First-principles data

The vacancy-mediated Si self-diffusion jump in orthorhombic Ru2Si (space group Pnma) (3.25 Å jump with fractional vector 0.4, -0.5, 0.2) was studied in LAK + a wind-force scattering model (remark: the same calculation in r2SCAN missed its lab check; its sign is often wrong in transition metals), where its electron-wind parameter K = ρZ_wind for I ∥ jump vector, counted negative when the wind drives the atom along the electron flow equals 145 μΩ-cm. Within r2SCAN+rVV10, rutile-type TiO2 with 1 La and 1 Sb substituted on the Ti sublattice per 8-formula-unit cell (lowest arrangement found, stress-free, space group C2) (remark: not checked against measurements; the rutile cell is partly reconstructed; functionals give different forms of the rutile cell) is found to have an effective coordination number of Sb of 6, a Δr_max(Sb) from the ideal site of 0.06 Å, an average bond length d_av of La of 2.344 Å, a shortest La–ligand distance of 2.285 Å, an effective coordination number of La of 5.8 and a Δr_max(La) from the ideal site of 0.44 Å. gaseous Ir(NMe2)3⁺ (cation of: tris(dimethylamido)iridium) was studied in ωB97M-V//ωB97X-D3(BJ), where its lowest-energy spin multiplicity equals 2. Within scalar-relativistic r2SCAN, the isolated neutral H–Mg diatomic system (lowest electronic state found, spin-unrestricted) is found to have a net unpaired electron count at an internuclear distance of 0.05 Å of 1, a net unpaired electron count at an internuclear distance of 0.07 Å of 1, a net unpaired electron count at an internuclear distance of 0.1 Å of 1, a net unpaired electron count at an internuclear distance of 0.125 Å of 1, a net unpaired electron count at an internuclear distance of 0.15 Å of 1 and a net unpaired electron count at an internuclear distance of 0.2 Å of 1. the Si vacancy in the terminating Si layer of C40 NbSi2(10-11) (ideal cut) was studied in GGA-PBEsol (remark: the same calculation in r2SCAN missed its lab check on pure metals' adatoms; its lowest form is 2 × Si vacancy plus Si adatom; a lower path may exist; may depend on the cell's size; may not be converged with the cell's size; uses lower magnetic states in which it wasn't relaxed; another, rearranged cut of this plane is lower; this ideal face wouldn't be stable in equilibrium), where its migration energy barrier in the [010] direction equals 0.86 eV, its migration energy in the [010] direction referenced to the lowest metastable state on the path equals 0.39 eV, its activation energy for migration across [010] equals 1.83 eV and its migration barrier across [010] relative to the lowest metastable state on the path equals 1.36 eV. Ca and Ti co-doped wurtzite AlN (16.7% and 16.7% of cation sites, respectively) ((0001) film at +3% biaxial strain, one quasi-random Al32Ca8Ti8N48 cell) was studied in r2SCAN+rVV10 (remark: the same calculation in HSE06 missed its lab check), where its calculated energy band gap (counting any defect levels) equals 1.6 eV. polar orthorhombic (Pca21) HfO2 with Al on 3.12% of the cation sites and Ta on 3.12% of the cation sites (stress-free, one quasi-random Hf30AlTaO64 cell) was studied in r2SCAN+rVV10 (remark: not checked against measurements), where its a equals 5.229 Å, its cell length b equals 5.000 Å and its cell length c equals 5.032 Å. scission of surface-bound Ti(NH3)Cl2 into surface-bound TiCl2 and NH3 on the N/Ti termination of TiN(100) was studied in rev-vdW-DF2 (remark: this method missed its lab check), where its E_a from the adsorbed reactant equals 0.30 eV.